DFT-r2SCAN predicts that the silicon-zinc pair (Si_Ga–Zn_Ga) in β-Ga₂O₃ [C2/m] (charge 0, at a 4-fold site of Ga, C1 symmetry, local vibrational mode: the highest of 4, mainly a stretch of O-Si) has a fraction of the mode's kinetic energy on one O atom 1.62 Å from the defect Si atom of 0.56 and a KE(defect Si)/KE(mode) of 0.38. DFT-r2SCAN gives the niobium-oxygen pair (Nb_W–O_Se) in 2H-WSe₂ [P6₃/mmc] (2H polytype, at the measured lattice, charge -1, Cs symmetry, local vibrational mode: the 5th highest of 5, mostly of atoms other than the defect's O, in a phonon gap) a modal KE fraction (nearby Se, maximum of 3 values) of 0.14, a squared amplitude of the normalized mass-weighted eigenvector on a Nb atom 2.11 Å from the defect O of 0.14, a kinetic energy fraction of the mode localized on the larger contributor of the 2 W neighbors at 2.06 Å from the defect O of 0.14, a fraction of the mode's kinetic energy on a W atom 2.06 Å from the defect's O atom (smaller fraction of 2 such atoms) of 0.13, a normalized kinetic energy distribution (KED) weight of the Se atom contributing 2nd most to the mode out of 3 nearby of 0.09 and a fraction of the mode's kinetic energy on a nearby Se atom (3rd largest contribution among 3 such atoms) of 0.09. DFT-r2SCAN predicts that nitrogen replacing oxygen (N_O) in monoclinic ZrO₂ [P2₁/c] (charge +2, at a 3-fold site of O, C1 symmetry, local vibrational mode: the only one, mainly a stretch of O-N) has a KE(defect N)/KE(mode) of 0.55 and a fraction of the mode's kinetic energy on one O atom 1.39 Å from the defect N atom of 0.44. DFT-r2SCAN gives Al on Zn's site next to interstitial H in zinc-blende ZnS [F-43m] (charge 0, C3v symmetry, local vibrational mode: the 2nd highest of 5, a bend or wag of H across its bond to Al, 2-fold degenerate) a KE(defect H)/KE(mode) of 0.97. DFT-r2SCAN gives the chlorine-oxygen pair (Cl_S–O_S) in 2H-MoS₂ [P6₃/mmc] (2H polytype, at the measured lattice, charge 0, Cs symmetry, local vibrational mode: the 2nd highest of 3) a KE(defect O)/KE(mode) of 0.84, a kinetic energy fraction of the mode localized on the larger contributor of the 2 Mo neighbors at 2.06 Å from the defect O of 0.05, a fraction of the mode's kinetic energy on a Mo atom 2.06 Å from the defect's O atom (smaller fraction of 2 such atoms) of 0.05 and a polar angle θ of the displacement relative to c (defect O) of 56 degrees. DFT-r2SCAN predicts that the strontium-hydrogen pair (Sr_La–Hᵢ) in rhombohedral perovskite AlLaO₃ (charge 0, C1 symmetry, local vibrational mode: the 2nd highest of 3, a bend or wag of H across its bond to O) has a KE(defect H)/KE(mode) of 0.97 and a polar angle θ of the displacement relative to c (defect H) of 47 degrees. DFT-r2SCAN predicts that the boron-calcium pair (B_Ga–Ca_Ga) in GaN (charge -1, Cs symmetry, local vibrational mode: the highest of 8 found about its light atoms, mainly a stretch of N-B) (remark: the structure may be metastable in r2SCAN) has a KE(defect B)/KE(mode) of 0.61, a fraction of the mode's kinetic energy on one N atom 1.46 Å from the defect B atom of 0.35 and a polar angle θ of the displacement relative to c (defect B) of 8 degrees. DFT-r2SCAN predicts that the phosphorus-vacancy pair (P_Si–V_C) in 4H-SiC (4H polytype, charge +2, C3v symmetry, local vibrational mode: the only one, mostly of atoms other than the defect's P, in a phonon gap) has a fraction of the mode's kinetic energy on a C atom 1.82 Å from the defect's P atom (largest fraction among 3 such atoms) of 0.19, a fraction of the mode's kinetic energy on a C atom 1.82 Å from the defect's P atom (2nd largest fraction among 3 such atoms) of 0.16, a kinetic energy fraction of the mode localized on a C atom near the defect of 0.13 and a fraction of the mode's kinetic energy on a C atom 1.82 Å from the defect's P atom (3rd largest fraction among 3 such atoms) of 0.06. DFT-r2SCAN predicts that the silicon-strontium pair (Si_La–Sr_La) in A-type La₂O₃ (charge -2, C1 symmetry, local vibrational mode: the 2nd highest of 2, mainly a stretch of O-Si) (remark: the structure may be metastable in r2SCAN) has a fraction of the mode's kinetic energy on one O atom 1.72 Å from the defect Si atom of 0.56, a KE(defect Si)/KE(mode) of 0.35 and a polar angle θ of the displacement relative to c (defect Si) of 55 degrees. DFT-r2SCAN gives the carbon-silicon pair (C_As–Si_Al) in AlAs (charge 0, C3v symmetry, local vibrational mode: the 4th highest of 5 found about its light atoms, 2-fold degenerate, in a phonon gap) (remark: further local modes may be missing) a fractional contribution to the mode's kinetic energy from the largest contributor of 3 aluminum atoms 2.09 Å from the defect's carbon of 0.16, a proportion of the vibrational mode's kinetic energy carried by an Al neighbour 2.09 Å away from the C of the defect (2nd greatest share of 3 such neighbours) of 0.16, a mode kinetic energy fraction on Al at 2.09 Å from the defect C atom (3rd highest value among 3 such neighbors) of 0.16, a KE(defect C)/KE(mode) of 0.09, a KE(defect Si)/KE(mode) of 0.06 and a squared amplitude of the normalized mass-weighted eigenvector on a nearby As atom (larger value of 2 such atoms) of 0.03. DFT-r2SCAN predicts that the boron-lanthanum pair (B_Si–La_Hf) in hafnon (HfSiO₄) (charge 0, Cs symmetry, local vibrational mode: the highest of 3) has a KE(defect B)/KE(mode) of 0.63, a mode kinetic energy fraction on O at 1.38 Å from the defect B atom (higher value of 2 such neighbors) of 0.16, a fraction of the mode's kinetic energy on an O atom 1.38 Å from the defect's B (smaller fraction of 2 such atoms) of 0.15 and a polar angle θ of the displacement relative to c (defect B) of 90 degrees. DFT-r2SCAN predicts that the beryllium-nitrogen pair (Be_In–N_P) in InP (charge +2, Cs symmetry, local vibrational mode: the 8th highest of 9 found about its light atoms, in a phonon gap) has a fraction of the mode's kinetic energy on a P atom 2.16 Å from the defect's Be atom (smaller fraction of 2 such atoms) of 0.05. DFT-r2SCAN predicts that C on Ge's site next to Sn on Ge's site in diamond-cubic Ge [Fd-3m] (at the measured lattice, charge 0, C3v symmetry, local vibrational mode: the highest of 2, 2-fold degenerate) has a KE(defect C)/KE(mode) of 0.94 and a squared amplitude of the normalized mass-weighted eigenvector on a Ge atom 2.09 Å from the defect C of 0.02. DFT-r2SCAN gives S on O's site next to a vacancy of Zn in wurtzite ZnO [P63mc] (charge -2, Cs symmetry, local vibrational mode: the highest of 4 found about its light atoms, in a phonon gap) a KE(defect S)/KE(mode) of 0.67, a squared amplitude of the normalized mass-weighted eigenvector on a Zn atom 2.24 Å from the defect S of 0.12, a squared amplitude of the normalized mass-weighted eigenvector on a Zn atom 2.23 Å from the defect S of 0.10 and a polar angle θ of the displacement relative to c (defect S) of 89 degrees. DFT-r2SCAN predicts that the carbon-gallium pair (C_O–Ga_In) in bixbyite In₂O₃ (charge +2, C1 symmetry, local vibrational mode: the 2nd highest of 3 found about its light atoms) has a KE(defect C)/KE(mode) of 0.60, a mode kinetic energy fraction on O at 1.27 Å from the defect C atom (higher value of 2 such neighbors) of 0.20, a fraction of the mode's kinetic energy on an O atom 1.27 Å from the defect's C (smaller fraction of 2 such atoms) of 0.19 and a vibration angle of the defect's C atom from a ⟨100⟩ direction of 8 degrees. DFT-r2SCAN gives the silicon-silicon pair (Si_Y–Si_Y) in cubic Y₂O₃ (charge +2, C1 symmetry, local vibrational mode: the 7th highest of 8, mainly a stretch of O-Si) a mode kinetic energy fraction on O at 1.69 Å from the defect Si atom (higher value of 2 such neighbors) of 0.47, a fractional contribution to the mode's kinetic energy from the defect's other silicon atom of 0.18, a fraction of the mode's kinetic energy on one O atom 1.66 Å from the defect Si atom of 0.14, a fraction of the mode's kinetic energy on one O atom 1.68 Å from the defect Si atom of 0.07 and a fraction of the mode's kinetic energy on an O atom 1.69 Å from the defect's Si (smaller fraction of 2 such atoms) of 0.04. DFT-r2SCAN gives the boron-antimony pair (B_Si–Sb_Si) in zinc-blende Si₀.₅Ge₀.₅ [F4̄3m] (an ordered alloy, charge 0, Cs symmetry, local vibrational mode: the 2nd highest of 3) a KE(defect B)/KE(mode) of 0.92, a kinetic energy fraction of the mode localized on the larger contributor of the 2 Ge neighbors at 2.15 Å from the defect B of 0.03, a fraction of the mode's kinetic energy on a Ge atom 2.15 Å from the defect's B atom (smaller fraction of 2 such atoms) of 0.03 and a vibration angle of the defect's B atom from a ⟨110⟩ direction of 2 degrees. DFT-r2SCAN predicts that the tantalum-hydrogen pair (Ta_Hf–Hᵢ) in monoclinic HfO₂ [P2₁/c] (charge -1, C1 symmetry, local vibrational mode: the highest of 3, mainly a stretch of Ta-H) has a KE(defect H)/KE(mode) of 0.99. DFT-r2SCAN predicts that the nitrogen-hydrogen pair (N_S–Hᵢ) in 2H-WS₂ (2H polytype, at the measured lattice, charge 0, C3v symmetry, local vibrational mode: the 2nd highest of 4, a bend or wag of H across its bond to N, 2-fold degenerate) has a KE(defect H)/KE(mode) of 0.89 and a KE(defect N)/KE(mode) of 0.11. DFT-r2SCAN predicts that the magnesium-sulfur pair (Mg_Ga–S_As) in GaAs (charge 0, C3v symmetry, local vibrational mode: the 2nd highest of 2, 2-fold degenerate) has a KE(defect Mg)/KE(mode) of 0.74, a fractional contribution to the mode's kinetic energy from the largest contributor of 3 arsenic atoms 2.54 Å from the defect's magnesium of 0.08, a proportion of the vibrational mode's kinetic energy carried by an As neighbour 2.54 Å away from the Mg of the defect (2nd greatest share of 3 such neighbours) of 0.08 and a mode kinetic energy fraction on As at 2.54 Å from the defect Mg atom (3rd highest value among 3 such neighbors) of 0.08. DFT-r2SCAN predicts that the magnesium-silicon pair (Mg_Hf–Si_Hf) in ordered Hf₀.₅Zr₀.₅O₂ [Pc] (polar orthorhombic phase, Hf and Zr in alternate (001) planes, charge -2, C1 symmetry, local vibrational mode: the 2nd highest of 3) has a fraction of the mode's kinetic energy on one O atom 1.64 Å from the defect Si atom of 0.44, a KE(defect Si)/KE(mode) of 0.35 and a fraction of the mode's kinetic energy on one O atom 1.65 Å from the defect Si atom of 0.13. DFT-r2SCAN gives the fluorine-hydrogen pair (Fᵢ–Hᵢ) in CaF₂ [Fm3̄m] (charge 0, C3v symmetry, local vibrational mode: the 4th highest of 4, mostly of atoms other than the defect's H and F) (remark: may lie within the host's longitudinal optical band) a squared amplitude of the normalized mass-weighted eigenvector on a Ca atom 2.44 Å from the defect H of 0.03 and a KE(defect F)/KE(mode) of 0.03. DFT-r2SCAN predicts that Al on Zn's site next to interstitial H in zinc-blende ZnSe [F-43m] (charge 0, C3v symmetry, local vibrational mode: the 2nd highest of 3, a bend or wag of H across its bond to Al, 2-fold degenerate) has a KE(defect H)/KE(mode) of 0.99. DFT-r2SCAN gives the boron-lithium pair (B_Al–Li_Al) in AlN (charge -2, C1 symmetry, local vibrational mode: the only one, mainly a stretch of N-B) (remark: may lie within the host's longitudinal optical band) a KE(defect B)/KE(mode) of 0.36, a fraction of the mode's kinetic energy on one N atom 1.54 Å from the defect B atom of 0.28, a fraction of the mode's kinetic energy on one N atom 1.73 Å from the defect B atom of 0.03, a fraction of the mode's kinetic energy on one N atom 1.70 Å from the defect B atom of 0.03, a fraction of the mode's kinetic energy on one N atom 1.74 Å from the defect B atom of 0.02 and a polar angle θ of the displacement relative to c (defect B) of 67 degrees.